DFT results

We ran DFT (PBEsol) on Hf2Ta2V3C7 (R-3m, rhombohedral) and found that its density of states within about 0.4 eV of the Fermi level is 0.415 states/eV per atom.
We ran DFT-LDA on Zr3ZnIn2 (P4/mmm, tetragonal) and found that its density of states within about 0.2 eV of the Fermi level is 0.743 states/eV per atom.
When the (100) surface plane of MgLaSn (I4/mmm, tetragonal) (d_slab = 4.5 Å) is calculated with r2SCAN+SOC, the ionization energy is 3.09 eV.
We ran DFT (PBEsol) on the (100) surface plane of Ba2OHI (C2/m, monoclinic) (d_slab = 6.1 Å) and found that its computed band gap is 3.19 eV.
When AgAu2Sn (Cmc21, orthorhombic) is calculated with AM05, the computed band gap is 0.00 eV.
When CsLiCdO2 (C2/m, monoclinic) is calculated with DFT (PBEsol) (remark: doubtful), the hole mass (harmonic mean over directions) is 2.077 m_e.
We ran DFT (PBEsol) on Sr5Si2As (I4/mcm, tetragonal) (remark: doubtful: it relaxed to a cell whose proportions differ from the given one's by over 8%) and found that its density of states within about 0.4 eV of the Fermi level is 0.369 states/eV per atom.
When N substituting for O (site 4 of 8) in HfTiGe2O8 (Cm) (1 in 24) is calculated with hybrid DFT (HSE06), the lattice constant a is 10.46 Å, the lattice constant b is 3.768 Å, the lattice constant c is 7.554 Å, the mean distance from the doped site to its 3 nearest neighbours is 1.977 Å and the change in volume per atom is 0.567 %.